| compound | space group | case | functional | result |
|---|---|---|---|---|
| tetragonal HfZr2GeO8 | No. 115 | at 16 GPa | SevenNet-l3i5 (machine-learned potential) | average volume per atom 10 Å3/atom |
| cubic Ba2TiSnO6 | No. 225 | - | r2SCAN0 | theoretical Eg 5.8 eV |